Computed values

| Formula | Symmetry | System | Functional | Result | experimental value |
|---|---|---|---|---|---|
| Hf$_{2}$N$_{2}$Te | #164 | - | r²SCAN | mass density 10.41 g/cm^3; atomization energy per atom 6.54 eV/atom; DOS at E$_{F}$ 0.096 per eV per atom | - |
| GaMoTi$_{2}$ | #63 | - | r²SCAN | mass density 6.96 g/cm^3; formation energy with respect to competing phases -44 meV/atom; atomization energy per atom 4.89 eV/atom; DOS at E$_{F}$ 0.88 per eV per atom | - |
| TaKS$_{2}$ | #194 | - | r²SCAN | mass density 5.93 g/cm^3; formation energy with respect to competing phases 50 meV/atom; atomization energy per atom 5.01 eV/atom | - |
| Pb$_{2}$Sr | #74 | - | r²SCAN | mass density 8.08 g/cm^3; formation energy with respect to competing phases 58 meV/atom; atomization energy per atom 2.96 eV/atom; DOS at E$_{F}$ 0.39 per eV per atom | - |
| MoBa$_{2}$O$_{5}$ | #99 | - | r2SCAN+U | mass density 5.26 g/cm^3 | - |
| CaMg(TeO3)2 | R-3 | - | r²SCAN | mass density 4.78 g/cm^3; formation energy with respect to competing phases 279 meV/atom; atomization energy per atom 4.28 eV/atom | - |
| PbI$_{2}$ | #227 | - | r2SCAN+rVV10 | mass density 5.94 g/cm^3; formation energy with respect to competing phases -729 meV/atom; atomization energy per atom 2.73 eV/atom | PbI2 (P-3m1): cohesive energy 2.02 eV per atom (heats of formation); PbI2 (hexagonal (brucite type), P-3m1): density 6.16 g/cm³ |
| rhombohedral GaLaO$_{3}$ | #167 | - | r²SCAN | mass density 7.23 g/cm^3; formation energy with respect to competing phases -15 meV/atom; atomization energy per atom 6.02 eV/atom | GaLaO3 (perovskite, Pnma): density 7.208 g/cm³ (from unit-cell volume) |
| KNb2Cl11 | P-1 | - | r2SCAN+rVV10 | mass density 2.76 g/cm^3; formation energy with respect to competing phases 1 meV/atom; atomization energy per atom 3.77 eV/atom | - |
| Zn$_{3}$PoBr$_{4}$ | #8 | - | r2SCAN+rVV10 | mass density 5.08 g/cm^3; formation energy with respect to competing phases 58 meV/atom; atomization energy per atom 2.45 eV/atom | - |
| PdNa$_{2}$C$_{2}$ | #164 | - | r²SCAN | mass density 3.27 g/cm^3; formation energy with respect to competing phases 22 meV/atom; atomization energy per atom 4.33 eV/atom | - |
| Na2Sm3Hg2Tl2 | I4/mmm | - | r²SCAN | mass density 8.68 g/cm^3; formation energy with respect to competing phases 23 meV/atom; DOS at E$_{F}$ 0.62 per eV per atom | - |
| LuRhZn2 | Fm-3m | - | r2SCAN+rVV10 | mass density 10.68 g/cm^3; formation energy with respect to competing phases 200 meV/atom; atomization energy per atom 3.91 eV/atom; DOS at E$_{F}$ 0.70 per eV per atom | - |
| MoScO$_{4}$ | #2 | - | r2SCAN+rVV10 | mass density 4.99 g/cm^3; formation energy with respect to competing phases 31 meV/atom; atomization energy per atom 6.46 eV/atom | - |
| BaSiS$_{3}$ | #2 | - | r²SCAN | mass density 3.18 g/cm^3; formation energy with respect to competing phases 23 meV/atom; atomization energy per atom 4.66 eV/atom | - |
| YbHF | #189 | - | r²SCAN | mass density 9.19 g/cm^3; formation energy with respect to competing phases 50 meV/atom; atomization energy per atom 4.07 eV/atom | - |
| Ru$_{2}$ZrMg | #225 | - | r2SCAN+rVV10 | mass density 8.32 g/cm^3; atomization energy per atom 5.60 eV/atom; DOS at E$_{F}$ 0.835 per eV per atom | - |
| SeBr$_{2}$Cl$_{2}$ | #13 | - | r2SCAN+rVV10 | mass density 3.56 g/cm^3; formation energy with respect to competing phases 15 meV/atom; atomization energy per atom 1.98 eV/atom | - |
| Pb$_{2}$Mg$_{2}$Ba | #139 | - | r²SCAN | mass density 6.40 g/cm^3; formation energy with respect to competing phases 10 meV/atom; atomization energy per atom 2.72 eV/atom; DOS at E$_{F}$ 0.37 per eV per atom | Pb2Mg2Ba (CaBe2Ge2 type, P4/nmm): density 6.5 g/cm³ (measured density) |
| NiCr$_{3}$H$_{4}$ | #123 | - | r²SCAN | mass density 5.82 g/cm^3; formation energy with respect to competing phases 40 meV/atom; atomization energy per atom 3.02 eV/atom; DOS at E$_{F}$ 0.27 per eV per atom | - |
| CuSrGe | #194 | - | r²SCAN | mass density 5.30 g/cm^3; formation energy with respect to competing phases 18 meV/atom; atomization energy per atom 3.65 eV/atom; DOS at E$_{F}$ 0.74 per eV per atom | - |
| Li2Pd2Sn | R3m | - | r²SCAN | mass density 7.60 g/cm^3; formation energy with respect to competing phases 54 meV/atom; atomization energy per atom 3.45 eV/atom; DOS at E$_{F}$ 0.30 per eV per atom | - |
| CaPt5Si3 | C2 | no spin | r²SCAN | mass density 11.25 g/cm^3; atomization energy per atom 5.64 eV/atom; DOS at E$_{F}$ 0.24 per eV per atom | - |
| RhIrTe2 | P-3m1 | - | r2SCAN+rVV10 | mass density 11.45 g/cm^3; formation energy with respect to competing phases 205 meV/atom; atomization energy per atom 4.72 eV/atom; DOS at E$_{F}$ 0.53 per eV per atom | - |